Computed values

| Formula | Space group | Method | ΔHf [eV per atom] |
|---|---|---|---|
| NaRhF6 | #119 | HSE06 | -1.81 |